formula; case; functional; remark; polarization difference across the domain wall [μC cm⁻²]
180° polarization domain wall on (101̄0) in wurtzite-structure CuI; zigzag IDB*, -3% biaxial strain in the c-plane; r2SCAN+rVV10; not checked against measurements; 58.5